Simulation summary

a-Al₂O₃ (7.2 OH/nm²), reaction Mo(MeCp)(CO)2(NO) → Mo(MeCp)(CO)(NO)* + CO (Mo(MeCp)(CO)2(NO) = dicarbonyl(methylcyclopentadienyl)(nitrosyl)molybdenum) at a full inhibitor layer of aniline (bound by aniline + OH* → C6H6N* + H2O; 4.5 per nm²), less one molecule per cell,, 1.11 nm² cell by optB88-vdW//r2SCAN+rVV10 (remark: not checked against measurements; a higher saddle may lie on the way; from a constrained structure, not a true saddle; one patch of a glass that a learned potential made; the constraint may raise the top; the slab has a lower form; the true top may be higher) → transition-state energy referenced to the reactants at infinite separation 2.91 eV, surface reaction barrier starting from the adsorbed state 3.74 eV, ΔE‡ shift of the TS level by the inhibitor (inhibited − uninhibited, best site on each) 2.88 eV
amorphous HfO2 with 6.7 OH per nm², reaction Mo(C6H6)2 → Mo(C6H6)* + C6H6, 1.19 nm² cell by optB88-vdW//r2SCAN+rVV10 (remark: r2SCAN+rVV10 missed its lab check on barriers; a lower path may exist; a structure isn't fully relaxed; one patch of a glass that a learned potential made; the saddle covers only part of the step; the saddle may be that of another motion) → transition-state energy referenced to the reactants at infinite separation 0.37 eV
β-Si3N4(0001) with 6.0 OH and 6.0 NH per nm², reaction O-[C4H12NSi]* + MoO2Cl2 → O-MoOCl2(O[C4H12NSi])* at a full inhibitor layer of bis(dimethylamino)dimethylsilane (bound by SiMe2(NMe2)2 + H* → SiC4H12N* + C2H7N; 2.0 per nm²), less one molecule per cell,, 1.50 nm² cell by optB88-vdW//r2SCAN+rVV10 (remark: not checked against measurements; the slab has a lower form) → transition-state energy referenced to the reactants at infinite separation 1.34 eV, surface reaction barrier starting from the adsorbed state 2.32 eV, final-state energy with products adsorbed, relative to reactants at infinite separation -0.53 eV
a-SiO₂ (4.1 OH/nm²), reaction O-H* + Ta(NMe2)5 → O-Ta(NMe2)4* + HNMe2 (Ta(NMe2)5 = pentakis(dimethylamido)tantalum) at a full inhibitor layer of bis(dimethylamino)dimethylsilane (bound by SiMe2(NMe2)2 + H* → SiC4H12N* + C2H7N; 2.1 per nm²), less one molecule per cell,, 1.45 nm² cell by optB88-vdW//r2SCAN+rVV10 (remark: not checked against measurements; one patch of a glass that a learned potential made; the reference layer relaxed to a lower form; the slab has a lower form) → transition-state energy referenced to the reactants at infinite separation -0.78 eV, surface reaction barrier starting from the adsorbed state 0.43 eV, ΔE‡ shift of the TS level by the inhibitor (inhibited − uninhibited, best site on each) 0.68 eV, final-state energy with products adsorbed, relative to reactants at infinite separation -1.37 eV, reaction energy between isolated reactants and isolated products -0.75 eV
bare TiN(100) slab, reaction [C6H4N3]* + MoCl5 → Cl* + [C6H4N3]MoCl4* at a full inhibitor layer of benzotriazole (bound by benzotriazole → C6H4N3* + ½ H2; 5.0 per nm²), 1.78 nm² cell by r2SCAN+rVV10 (remark: not checked against measurements; a structure isn't fully relaxed; from a constrained structure, not a true saddle) → transition-state energy referenced to the reactants at infinite separation 4.90 eV
bare TiSi₂ (C54) (001), reaction MoO2Br2 → MoO2* + Br* + Br* (in which further bonds part too), 1.57 nm² cell by r2SCAN+rVV10 (remark: this method missed its lab check on barriers; a lower path may exist; its electronic state is in doubt; other bonds change too; the slab has a lower form) → transition-state energy referenced to the reactants at infinite separation -5.74 eV
hydroxylated m-ZrO₂(1̄11) surface (4.5 bridging OH/nm²), reaction OH* + aniline → NHPh* + H2O, 1.33 nm² cell by r2SCAN+rVV10 (remark: this method missed its lab check on barriers) → transition-state energy referenced to the reactants at infinite separation -1.17 eV
Si₃₂P₄O₇₄ model of phosphosilicate glass with one phosphorus atom per eight silicon atoms, reaction P-O + H2 → P-H + H-O of one molecule with one P-O bond, at one 1.57 Å bond picked as typical, with the attacked P bonded to 4 O, and the leaving O to 1 P and 1 Si at an angle of 153° to the bond by r2SCAN+rVV10 (remark: barely checked against measurements; the glass is a bond-switching model; probably about 0.2 eV too low, to judge by coupled cluster on molecules; the highest of 2 saddles; the H passes by way of another atom; a higher saddle may lie on the way) → energy of the transition state with respect to the separated reactants (free molecule and glass) 2.33 eV, activation barrier ΔE‡ referenced to the molecule's most stable precursor state at the bond 2.47 eV
wurtzite CoO(0001) with 5.7 bridging OH per nm² (a model of cobalt's native oxide), reaction OH* + BuSH → SBu* + H2O (BuSH = butanethiol), 1.40 nm² cell by optB88-vdW//r2SCAN+rVV10 (remark: r2SCAN+rVV10 missed its lab check on barriers; this method nearly closes the oxide's gap) → transition-state energy referenced to the reactants at infinite separation -1.12 eV
clean Cu(111), reaction Hf(NEtMe)4 → C12H31HfN4* + H* (by C-H scission; Hf(NEtMe)4 = tetrakis(ethylmethylamido)hafnium) at a full inhibitor layer of pyridine (bound by pyridine → C5H4N* + ½ H2; 4.7 per nm²), 1.48 nm² cell by r2SCAN+rVV10 (remark: not checked against measurements; a higher saddle may lie on the way; the inhibitors move aside, over an unknown barrier) → transition-state energy referenced to the reactants at infinite separation 1.94 eV, surface reaction barrier starting from the adsorbed state 2.67 eV, ΔE‡ shift of the TS level by the inhibitor (inhibited − uninhibited, best site on each) 3.26 eV
organosilicate glass (SiCOH) with two methyl groups to three Si (modelled as Si27C18O45H54), reaction Si-O + HCl → Si-Cl + H-O of one molecule with one Si-O bond, at one 1.64 Å bond picked for a low product, with the attacked Si bonded to 3 O and 1 C, and the leaving O to 2 Si at an angle of 140° to the bond by r2SCAN on r2SCAN+rVV10 geometries (remark: barely checked against measurements; the glass is a bond-switching model; probably about 0.2 eV too low, to judge by coupled cluster on molecules) → energy of the transition state with respect to the separated reactants (free molecule and glass) 1.23 eV, activation barrier ΔE‡ referenced to the molecule's most stable precursor state at the bond 1.20 eV
clean Ru(0001), reaction [C4H10O3P]H* + MoO2Cl2 → [C4H10O3P]MoOCl2(OH)* at a full inhibitor layer of butylphosphonic acid (bound by BuPO3H2 → PC4H10O3* + ½ H2; 5.7 per nm²), 1.57 nm² cell by optB88-vdW//r2SCAN+rVV10 (remark: not checked against measurements; an inhibitor lifts off the surface, over an unknown barrier; an unconfirmed saddle; its electronic state is in doubt; the reference layer relaxed to a lower form) → transition-state energy referenced to the reactants at infinite separation 0.33 eV
amorphous Si₃₀B₈O₇₂ (borosilicate glass, 4 B : 15 Si), reaction B-O + H2O → B-OH + H-O of one molecule with one B-O bond, at one 1.37 Å bond picked as typical, with the attacked B bonded to 3 O, and the leaving O to 1 B and 1 Si at an angle of 130° to the bond by r2SCAN+rVV10 (remark: barely checked against measurements; the glass is a bond-switching model; probably about 0.2 eV too low, to judge by coupled cluster on molecules) → energy of the transition state with respect to the separated reactants (free molecule and glass) 0.79 eV
clean Mo(110), reaction MoCp2H2 → C10H11Mo* + H* (by C-H scission; MoCp2H2 = bis(cyclopentadienyl)dihydridomolybdenum) at a full inhibitor layer of acetic acid (bound by AcOH → C2H3O* + O* + ½ H2; 3.9 per nm²), less one molecule per cell,, 1.54 nm² cell by r2SCAN+rVV10 (remark: not checked against measurements; the inhibitors move aside, over an unknown barrier) → transition-state energy referenced to the reactants at infinite separation 0.42 eV, surface reaction barrier starting from the adsorbed state 1.62 eV, ΔE‡ shift of the TS level by the inhibitor (inhibited − uninhibited, best site on each) 3.52 eV
clean W(110), reaction Hf(NMe2)4 → Hf(NMe2)3* + NMe2* (Hf(NMe2)4 = tetrakis(dimethylamido)hafnium) at a full inhibitor layer of iodoethane (bound by EtI → C2H4* + I* + ½ H2; 2.7 per nm²), less one molecule per cell,, 1.48 nm² cell by rev-vdW-DF2//r2SCAN+rVV10 (remark: not checked against measurements; from a constrained structure, not a true saddle; the inhibitors move aside, over an unknown barrier; the reference layer relaxed to a lower form) → transition-state energy referenced to the reactants at infinite separation 0.11 eV, surface reaction barrier starting from the adsorbed state 0.97 eV, ΔE‡ shift of the TS level by the inhibitor (inhibited − uninhibited, best site on each) 3.12 eV
Cu2O(100) with 5.6 bridging OH per nm² (a model of copper's native oxide), reaction O-H* + Ru(tmm)(CO)3 → O-Ru(CO)3(tmm·H)* (Ru(tmm)(CO)3 = tricarbonyl(trimethylenemethane)ruthenium) at a full inhibitor layer of (dimethylamino)trimethylsilane (bound by SiMe3(NMe2) + H* → SiC3H9* + C2H7N; 2.8 per nm²), 1.43 nm² cell by r2SCAN+rVV10 (remark: not checked against measurements; from a constrained structure, not a true saddle) → transition-state energy referenced to the reactants at infinite separation 3.40 eV, surface reaction barrier starting from the adsorbed state 3.73 eV, ΔE‡ shift of the TS level by the inhibitor (inhibited − uninhibited, best site on each) 3.21 eV
a-Si:H with C_H = 10 at.% (simulation cell: H₁₂Si₁₀₈), reaction Si-H + H2O → Si-OH + H2 of one molecule with one Si-H bond, at one 1.49 Å bond picked as typical, with the attacked Si bonded to H at 1.49, H at 1.49, Si at 2.30 and Si at 2.30 Å, and the leaving H to 1 Si by r2SCAN on r2SCAN+rVV10 geometries (remark: barely checked against measurements; a learned potential made the glass; some cells of the glass have a lower form; probably about 0.2 eV too low, to judge by coupled cluster on molecules) → energy of the transition state with respect to the separated reactants (free molecule and glass) 1.83 eV
Si₄₂C₁₀O₆₄ model of amorphous silicon oxycarbide containing 9 at.% carbon and no hydrogen, reaction Si-O + HF → Si-F + H-O of one molecule with one Si-O bond, mean over 3 typical bonds by rev-vdW-DF2 on r2SCAN+rVV10 geometries (remark: barely checked against measurements; the glass is a bond-switching model; probably about 0.2 eV too low, to judge by coupled cluster on molecules; at some sites the attacked bond doesn't fully break; at some sites a higher saddle may lie on the way) → energy of the transition state with respect to the separated reactants (free molecule and glass) 0.87 eV, activation barrier ΔE‡ referenced to the molecule's most stable precursor state at the bond 1.21 eV